Simulation summary

- niobium tungsten selenide NbWSe4, two-dimensional structure: WC electronic DOS in a window of about ±0.2 eV centered on the Fermi energy 0.591 states/eV per atom
- zirconium tantalum nitride ZrTaN2 [R-3m], under an applied pressure of 6 GPa: PBEsol electronic DOS in a window of about ±0.2 eV centered on the Fermi energy 0.342 states/eV per atom, average Fermi velocity 9.659 10⁵ m/s
- Ir2Cu intermetallic [P4/mmm]: LDA electronic DOS in a window of about ±0.2 eV centered on the Fermi energy 1.380 states/eV per atom
- NbW intermetallic [Cmme]: PBEsol electronic DOS in a window of about ±0.2 eV centered on the Fermi energy 0.623 states/eV per atom